Calculated properties

a-InGaZnO4, Zn atom (neighbours O at 1.99, 2.01 and 2.01 Å; nearest metal Zn at 2.65 Å; 1.86 Å from the defect) with the most spin in its sphere at an O vacancy (charge +1; the missing O was bonded to 1 Ga and 3 Zn; nearest metals Zn at 1.8 Å, Zn at 1.9 Å, Zn at 2.6 Å, Ga at 3.0 Å and In at 3.4 Å) | LAK on r2SCAN geometries (remark: not checked against measurements; a learned potential made the glass; the isotropic part lacks core polarization; this form is never the stable one in HSE06) | isotropic part of the ⁶⁷Zn hyperfine interaction: 373 MHz | smallest-magnitude principal value of the ⁶⁷Zn hyperfine tensor: 362 MHz | ⁶⁷Zn HFC tensor principal value of intermediate magnitude: 363 MHz | largest-magnitude ⁶⁷Zn A-tensor principal component: 394 MHz